CdAl2Te4 (space group I422) / hybrid DFT (HSE06) / calculated band gap: 0.00 eV
AsBe$_2$P$_3$Si$_2$ (space group C2) / SOGGA (remark: doubtful) / mean electronic relative permittivity: 10.16 / long-wavelength refractive index (mean over directions): 3.188
BaIKO$_6$Sr (space group R3) / DFT (PBEsol) / bulk modulus: 47 GPa
Ag$_4$Ca$_3$Sr$_3$Zn$_2$ (space group C2/m) / DFT (r2SCAN) / density of states within about 0.4 eV of the Fermi level: 0.704 states/eV per atom / highest zone-centre vibration of the computed cell: 159.5 cm⁻¹ / energy of mixing from Ca3Ag2Zn and Sr3Ag2Zn in the Cmmm structure: 18.14 meV/atom